{"compound": "gas-phase reaction AlMeCl2(SMe2) → AlMeCl2 + Me2S", "method": "a collision-limit estimate on ωB97M(2)//PBE0-D3(BJ)", "remark": "not checked against measurements", "upper limit of log10 k∞ (k∞ in s⁻¹) at 200 °C": 7.4, "upper limit of log10 k∞ (k∞ in s⁻¹) at 300 °C": 9.3, "upper limit of log10 k∞ (k∞ in s⁻¹) at 400 °C": 10.6}
{"compound": "amorphous In2O3", "system": "In atom (with a share of the trapped electrons; neighbours O at 2.09, 2.12, 2.27 and 2.38 Å; nearest metal In at 3.05 Å; 1.94 Å from the defect) at an O vacancy holding one H (charge -1; as H on metal; the missing O was bonded to 4 In; nearest metals In at 1.9 Å, In at 2.2 Å, In at 2.4 Å, In at 2.4 Å and In at 3.4 Å)", "method": "r2SCAN meta-GGA", "remark": "not checked against measurements; a learned potential made the glass; it may ionize in a larger cell; metals trap two of the electrons, and in HSE06 such forms are almost never as stable as charge +1; includes a lasting rearrangement of the glass; without the cell's charged background, about 0.2 eV higher per unit of positive charge; with the core hole its sign may differ", "In 1s BE shift (initial state only) vs. mean In BE of the defect-free film [eV]": 0.11, "initial-state In 1s core-level binding energy shift relative to the same atom in the defect-free structure [eV]": 0.22}
{"compound": "protonolysis reaction MoO2F2(g) + H2O2(g) → MoO2(OOH)F(g) + HF(g)", "method": "CCSD(T)//ωB97X-D3(BJ)", "remark": "the same calculation in ωB97M-V missed its lab check on transition metals' reaction enthalpies", "ΔH_r(T = 298 K) [kJ mol⁻¹]": 1.8}
{"compound": "diamond (carbon)", "system": "Mg–vacancy pair, M_tot = 3 μ_B at q = -1, M_tot = 2 μ_B at q = -2", "method": "HISS", "remark": "the spin is unsure; this method missed its lab check", "(-/2-) double acceptor level above the valence band [eV]": 3.52, "(-/2-) double acceptor level below the conduction band [eV]": 2.50}
{"compound": "α-cristobalite SiO2(101) with 4.9 single silanols per nm²", "system": "reaction B-O-H* + AlMe3 → B-O-AlMe2* + CH4 (next cycle's ligand exchange; following O-H* + BCl3 → O-BCl2* + HCl and then O-BCl2* + H2O → O-BCl(OH)* + HCl and then O-BCl(OH)* + H2O → O-B(OH)2* + HCl; the grafted B is bonded to one O of the surface), 1.63 nm² cell", "method": "r2SCAN+rVV10", "remark": "not checked against measurements", "energy of adsorption of the unreacted species (exothermic taken as negative) [eV]": -1.14}
{"compound": "amorphous In-Ga-Zn oxide (In:Ga:Zn = 1:3:6)", "system": "O atom (bonded to 1 Ga and 3 Zn; 3.71 Å from the defect) at an O vacancy with one H 3.6 Å away (charge -1; as H on metal; the missing O was bonded to 4 Zn; the metals nearest to the vacant site are Zn at 1.6 Å, In at 1.6 Å, Zn at 1.9 Å, Zn at 3.3 Å and Zn at 3.5 Å)", "method": "HSE06 on r2SCAN geometries", "remark": "such values missed their lab check; a learned potential made the glass; metals trap two of the electrons, and in HSE06 such forms are almost never as stable as charge +1", "electric quadrupole coupling constant C_Q of the O-17 nucleus [MHz]": 2.60}
{"compound": "missing oxygen atom in amorphous In-Al oxide with an In-to-Al atomic ratio of 2:1", "system": "averaged over sites", "method": "HSE06 (relaxed in HSE06) + transition-state theory with r2SCAN prefactors", "remark": "a learned potential made the glass; not checked against measurements; leaves out hops that are too fast for the theory, which lowers the mean", "log10(rate/s⁻¹) at T = 400 °C, vacancy migration by the lowest-barrier single hop, charge +2": 8.7}
{"compound": "OsAl", "space_group": "Pm-3m", "system": "Au migration by the vacancy mechanism, on Al's site, paired with a vacancy of Al, rich limits set by the pure elements or spontaneous vacancies, ignoring other compounds", "method": "r2SCAN meta-GGA", "remark": "this method missed its lab check; a lower, disordered structure isn't counted; an upper bound; diffusion in real samples may be far faster", "activation energy of diffusion with equilibrium vacancies, Os-rich [eV]": 5.81, "activation energy of diffusion with equilibrium vacancies, Al-rich [eV]": 6.69}
{"compound": "*CH3OH → *CH3O + *H on Rh(111) predosed with oxygen to 11.9 atoms nm⁻²", "system": "lateral cell area: 1.01 nm²", "method": "rev-vdW-DF2", "r(O···H) of the scissile bond in the transition structure [angstrom]": 1.59, "ν‡ (magnitude of the imaginary frequency, fixed slab) [1/cm]": 831, "Q_ads^TS (Bader, net) [e]": -0.15, "ZPE correction to the forward barrier [eV]": -0.24}
{"compound": "aqueous-phase scission of the silicon–oxygen bond in SiF3-OSiH3 (a molecular model for SiO2) by NH3", "system": "3 additional explicit water molecules, 1 M etchant, associative mechanism", "method": "B3LYP-D4/C-PCM", "remark": "this method missed its lab check; another of the molecules may react from a side branch more easily", "ΔG at 25 °C from the lower to the upper of the two points defining the ωB97M-V barrier [kJ mol⁻¹]": 35.7}
{"compound": "interstitial-type O defect near the boundary of non-crystalline Al2O3 on non-crystalline SiO2", "system": "site in a-Al2O3 at 0.9 Å from interface no. 2, coordinated by 4 Al in the +2 state and by 4 Al in the -2 state", "method": "HISS", "remark": "one site in one model; the defect moves or rebonds away from this site; the same calculation in HSE06 missed its lab check", "0/-2 CTL referenced to the VBM of amorphous Al2O3 [eV]": 2.03}
{"compound": "amorphous In-Ga oxide (In:Ga = 1:2)", "system": "O atom (bonded to 1 In and 2 Ga; 3.59 Å from the defect) at an O vacancy (charge 0; the missing O was bonded to 2 In and 1 Ga; nearest metals In at 1.6 Å, Ga at 1.8 Å, In at 2.7 Å, Ga at 3.0 Å and Ga at 3.3 Å)", "method": "LAK on r2SCAN geometries", "remark": "such values missed their lab check; a learned potential made the glass", "electric quadrupole coupling constant C_Q of the O-17 nucleus [MHz]": -3.17}
{"compound": "gas-phase dissociative ionization e⁻ + Co(acac)(CO) → Co(CO) + acac⁺ (rearranged) + 2 e⁻", "system": "acac: acetylacetonato", "method": "B2GP-PLYP-D3(BJ)//ωB97X-D3(BJ)", "remark": "not checked against measurements", "thermodynamic threshold (T = 0 K) [eV]": 13.25}
{"compound": "the aqueous cleavage of the Si-N bond of Si(NH2)2(OH)-N(SiH3)2 (a cluster model of silicon nitride) by HF2⁻ with NH4⁺", "system": "3 further explicit waters, etchant at 1 mol/L, its parts already together, associative path", "method": "ωB97M-V/SMD//B3LYP-D4", "remark": "this method missed its lab check; probably overstates the barrier, as another protonated group would leave first; another path, with a much lower barrier, may be taken instead; ωB97M-V's Si-N barriers are far below those from measured etch rates", "Gibbs free energy barrier at 25 °C (largest rise from the reactants or any preceding minimum) [kJ mol⁻¹]": 81.1, "log₁₀(k_TST/s⁻¹) per bond (25 °C, [preassociated etchant] = 1 M)": -1.4}
{"compound": "VSi2", "space_group": "P6222", "system": "S trapped at a vacancy of Si", "method": "r2SCAN+rVV10 on rescaled r2SCAN geometries", "remark": "not checked against measurements", "common logarithm of the vacancy content per matrix atom that puts half of the S in S–vacancy complexes at 100 °C": -94.1, "common logarithm of the vacancy content per matrix atom that puts half of the S in S–vacancy complexes at 400 °C": -52.5, "common logarithm of the vacancy content per matrix atom that puts half of the S in S–vacancy complexes at 800 °C": -33.2}
{"compound": "aluminium nitride (AlN)", "system": "Se replacing N, charge 0, spin 1/2, about Cs symmetry, nucleus: Al with 4 N at 1.86 to 1.90 Å, 4.96 Å from the atom with the most spin, mean of 2 alike", "method": "HSE06 hybrid DFT", "Voronoi spin population of the atom [electrons]": 0.011, "spin-up minus spin-down s occupation in the atom's PAW sphere [electrons]": 0.004, "atomic p spin population ρ_p (PAW sphere) [electrons]": 0.003, "d-projected spin magnetization within the atom's PAW sphere [electrons]": 0.001}